According to DFT-LDA, neutral Va_S (next to 3 Ti) in TiMoS4 in P-6m2, No. 187 (24 atoms per supercell) (remark: doubtful) has a density of electronic states g(E) within roughly 0.4 eV on either side of the Fermi level of 0.264 states/eV per atom.

At the GGA-PBEsol level, O_N (next to 6 Nb) in Nb2WCN2 in P3m1, No. 156 (1 of 8 replaced) shows a density of electronic states g(E) within roughly 0.4 eV on either side of the Fermi level of 0.128 states/eV per atom.

According to GGA-PBEsol, ordered W0.875Mo0.125 in P-4m2, No. 115 has a density of electronic states g(E) within roughly 0.4 eV on either side of the Fermi level of 0.468 states/eV per atom.

According to PW91, W3GeSi5 in Fmm2, No. 42 has a density of electronic states g(E) within roughly 0.4 eV on either side of the Fermi level of 0.148 states/eV per atom.

At the r2SCAN meta-GGA level, neutral Li_In (next to 4 Ag, 3 In and 7 Li) in Li2AgIn2 in R3m, No. 160 (35 atoms per supercell) shows a density of electronic states g(E) within roughly 0.4 eV on either side of the Fermi level of 0.222 states/eV per atom.

According to GGA-PBEsol, neutral B_i in tetragonal WSi2 in I4/mmm, No. 139 (27 atoms per supercell) has a density of electronic states g(E) within roughly 0.4 eV on either side of the Fermi level of 0.225 states/eV per atom.

At the RPBE level, Cu_Pt (site 2 of 2) in CoPt2NiAl4 in Amm2, No. 38 (doped with 25% copper, biaxially strained by +1.5% in the ordered crystal's own (001) plane) shows a density of electronic states g(E) within roughly 0.4 eV on either side of the Fermi level of 0.438 states/eV per atom, an electron spin polarization in an energy window around E_F of -4.75 %, a net spin magnetization integrated over the cell of 1.01 μ_B and a highest spin moment of any atom of 0.476 μ_B.

According to GGA-PBEsol, Al substituting for Sn in beta-Sn in I41/amd (12.5% Al) has a density of electronic states g(E) within roughly 0.4 eV on either side of the Fermi level of 0.499 states/eV per atom.

At the SCAN level, Ta3WN4 in P-6m2 shows a density of electronic states g(E) within roughly 0.4 eV on either side of the Fermi level of 0.242 states/eV per atom.

At the GGA-PBE level, HfMo2Nb2C5 in Imm2, No. 44 shows a density of electronic states g(E) within roughly 0.4 eV on either side of the Fermi level of 0.455 states/eV per atom.

At the RPBE level, N_O in delafossite PtCoO2 (dopant: N, 12.5%) (remark: doubtful) shows a density of electronic states g(E) within roughly 0.4 eV on either side of the Fermi level of 0.370 states/eV per atom.

According to PBE+rVV10L, Hf4Co7Ge6 in Im-3m, No. 229 has a density of electronic states g(E) within roughly 0.4 eV on either side of the Fermi level of 0.457 states/eV per atom.

According to GGA-PBEsol, neutral Va_O in ordered Sr0.5Ca0.5CuO2 in P4/mmm, No. 123 (32 atoms per supercell) has a density of electronic states g(E) within roughly 0.4 eV on either side of the Fermi level of 0.180 states/eV per atom.

According to revTPSS, Nb3B2 in P4/mbm has a density of electronic states g(E) within roughly 0.4 eV on either side of the Fermi level of 0.319 states/eV per atom.

At the GGA-PBEsol level, neutral Pd_Pt in PtPdSi in I-4m2, No. 119 (24 atoms per supercell) shows a density of electronic states g(E) within roughly 0.4 eV on either side of the Fermi level of 0.418 states/eV per atom.

According to GGA-PBE, Nb3Ti5Si8 in Cmmm, No. 65 has a density of electronic states g(E) within roughly 0.4 eV on either side of the Fermi level of 0.612 states/eV per atom.

According to GGA-PBE, ZrPtSi2 in Pmn21, No. 31 has a density of electronic states g(E) within roughly 0.4 eV on either side of the Fermi level of 0.347 states/eV per atom.

According to r2SCAN meta-GGA, PdTeSe in P213, No. 198 has a density of electronic states g(E) within roughly 0.4 eV on either side of the Fermi level of 0.531 states/eV per atom and an energy relative to the composition-weighted average of PdTe2 and PdSe2 in their Pa-3 forms of -5.455 meV atom⁻¹.

At the SCAN level, Zn substituting for Al (site 1 of 2) in NbWMo2Ru2Al2 in P-4m2 (25% Zn) shows a density of electronic states g(E) within roughly 0.4 eV on either side of the Fermi level of 0.864 states/eV per atom.

At the GGA-PBEsol level, Mg_In (next to 4 Ag, 2 Cu and 6 In) in Ag3Cu3In2 in Pmm2, No. 25 (dopant: Mg, 25%) shows a density of electronic states g(E) within roughly 0.4 eV on either side of the Fermi level of 0.280 states/eV per atom.

According to GGA-PBEsol, RbSbO3 in Pm-3m, No. 221 (remark: doubtful) has a density of electronic states g(E) within roughly 0.4 eV on either side of the Fermi level of 0.118 states/eV per atom.

According to GGA-PBE, HfZr2N3 in P-3m1 has a density of electronic states g(E) within roughly 0.4 eV on either side of the Fermi level of 0.309 states/eV per atom.

According to r2SCAN meta-GGA, P_N in ScTaN2 in P63/mmc, No. 194 (1 of 16 replaced) has a density of electronic states g(E) within roughly 0.4 eV on either side of the Fermi level of 0.044 states/eV per atom.

At the GGA-PBEsol level, a neutral Hf vacancy in HfZrN2 in P-6m2 (36-atom cell) shows a density of electronic states g(E) within roughly 0.4 eV on either side of the Fermi level of 0.262 states/eV per atom.

At the GGA-PBEsol level, Co_Cu in Cu3Sn in P63/mmc, No. 194 (dopant: Co, 8.33%) shows a density of electronic states g(E) within roughly 0.4 eV on either side of the Fermi level of 0.419 states/eV per atom and an electron spin polarization in an energy window around E_F of -14.27 %.

At the PBE+D3(BJ) level, ordered HfSnS1.5Te2Se0.5 in Pm, No. 6 shows a density of electronic states g(E) within roughly 0.4 eV on either side of the Fermi level of 0.303 states/eV per atom and an energy relative to the composition-weighted average of Hf2Sn2S3Se5 and Hf2Sn2S3Te5 in their Pm forms of -12.42 meV atom⁻¹.

According to GGA-PBEsol, Br substituting for Se in a sheet of VSe2 (12.5% Br) has a density of electronic states g(E) within roughly 0.4 eV on either side of the Fermi level of 0.574 states/eV per atom, an electron spin polarization in an energy window around E_F of -14.13 %, a net spin magnetization integrated over the cell of 2.974 μ_B and a highest spin moment of any atom of 0.979 μ_B.

At the GGA-PBEsol level, SrIr2 in Fd-3m shows a density of electronic states g(E) within roughly 0.4 eV on either side of the Fermi level of 1.004 states/eV per atom.

According to GGA-PBE, Na4RuPtSb4 in P-1, No. 2 has a density of electronic states g(E) within roughly 0.4 eV on either side of the Fermi level of 0.484 states/eV per atom.

According to vdW-DF-cx, Se substituting for C in Ti2HfCN2 in I4/mmm (1 in 5) has a density of electronic states g(E) within roughly 0.4 eV on either side of the Fermi level of 0.364 states/eV per atom.

At the rSCAN level, Bi_Si in Mn5Si3-type Y5Si3 (dopant: Bi, 8.33%) shows a density of electronic states g(E) within roughly 0.4 eV on either side of the Fermi level of 0.581 states/eV per atom.

At the DFT-LDA level, a 2D sheet of PtSe2 (remark: doubtful: the average over energy may be far from the value at the Fermi level itself, and can even change the other way) shows a density of electronic states g(E) within roughly 0.4 eV on either side of the Fermi level of 0.015 states/eV per atom.